## amorphous GaZnO_x (Ga/Zn = 1/1), Ga atom (bonded to 5 O; 3.97 Å from the defect) at an O vacancy holding two H (charge 0; as two H on metals; the missing O was bonded to 1 Ga and 2 Zn; nearest metals Ga at 1.8 Å, Zn at 2.0 Å, Zn at 2.1 Å, Zn at 2.8 Å and Zn at 3.7 Å)
LAK on r²SCAN geometries results
remark: such values missed their lab check; a learned potential made the glass
quadrupole interaction constant C_Q of the ⁷¹Ga nucleus: -27.0 MHz

## amorphous GaZnO_x (Ga/Zn = 2/1), Ga atom (bonded to 4 O at 1.79 to 1.89 Å) (the higher in coupling of 2 such), defect-free, quenched sample 3
LAK on r²SCAN geometries results
remark: such values missed their lab check; a learned potential made the glass
quadrupole interaction constant C_Q of the ⁷¹Ga nucleus: -12.9 MHz

## amorphous GaZnO_x (Ga/Zn = 5/1), Ga atom (bonded to 5 O; 3.94 Å from the defect) at interstitial H (charge +1; as a hydroxyl; nearest metals Ga at 2.3 Å, Zn at 2.3 Å, Ga at 2.7 Å, Ga at 3.0 Å and Ga at 3.6 Å)
LAK on r²SCAN geometries results
remark: such values missed their lab check; a learned potential made the glass
quadrupole interaction constant C_Q of the ⁷¹Ga nucleus: -17.3 MHz